{"formula": "Na3V6N11", "sg": "P4bm", "xc": "r2SCAN+D3(BJ)", "electron effective mass [electron masses]": 1.57}
{"formula": "Al2In5N7", "sg": "C2, No. 5", "case": "(001)-plane biaxial strain: +1.6%", "xc": "rev-vdW-DF2", "electron effective mass [electron masses]": 0.07}
{"formula": "ZnMg2O3", "sg": "P-3m1, No. 164", "case": "+1.6% [0001] uniaxial strain, lateral dimensions fixed", "xc": "GGA-PBEsol", "electron effective mass [electron masses]": 0.30}
{"formula": "MoNbLiO6", "sg": "R3, No. 146", "xc": "GGA-PBE", "remark": "doubtful", "electron effective mass [electron masses]": 1.61}
{"formula": "Sr2OCl2", "sg": "Cmmm", "xc": "GGA-PBE", "electron effective mass [electron masses]": 0.55}
{"formula": "TaSbO5", "sg": "Cmcm, No. 63", "xc": "vdW-DF-cx", "electron effective mass [electron masses]": 0.41}
{"formula": "InGaO3", "sg": "R32", "case": "+1.2% biaxial strain in the (0001) plane", "xc": "GGA-PBE", "electron effective mass [electron masses]": 0.15}
{"formula": "Rb3Ca2Cl7", "sg": "I4/mmm", "case": "+2% biaxial strain in the (110) plane", "xc": "DFT-LDA", "electron effective mass [electron masses]": 0.43}
{"formula": "MgZn5O6", "sg": "Cm", "xc": "vdW-DF-cx", "electron effective mass [electron masses]": 0.20}
{"formula": "cubic SrTiO3", "sg": "Pm-3m", "case": "+1.5% biaxial strain in the (001) plane", "xc": "r²SCAN", "electron effective mass [electron masses]": 0.63, "measured": "SrTiO3 (Pm-3m): electron mass 1.3 m_e (density-of-states, degenerate n-type, Schottky barrier tunnelling)"}
{"formula": "GeSiN2O", "sg": "P21, No. 4", "case": "+1.5% biaxial (100) strain at constant perpendicular cell length", "xc": "revPBE+D3(BJ)-ATM", "electron effective mass [electron masses]": 0.43}
{"formula": "PdAs6H12O4", "sg": "C2/m, No. 12", "xc": "GGA-PBEsol", "electron effective mass [electron masses]": 1.30}
{"formula": "Ga2SeS", "sg": "P-6m2, No. 187", "case": "(0001)-plane biaxial strain: -2.4%", "xc": "GLLB-SC", "electron effective mass [electron masses]": 0.64}
{"formula": "TiZr2HfO8", "sg": "I-4, No. 82", "case": "uniaxial [001] strain of +2%", "xc": "GGA-PBEsol", "electron effective mass [electron masses]": 2.86}
{"formula": "PbSnO2", "sg": "Cmc21, No. 36", "xc": "DFT-LDA", "remark": "doubtful", "electron effective mass [electron masses]": 0.27}
{"formula": "TaScO4", "sg": "Cmmm, No. 65", "xc": "GGA-PBEsol", "remark": "doubtful", "electron effective mass [electron masses]": 0.82}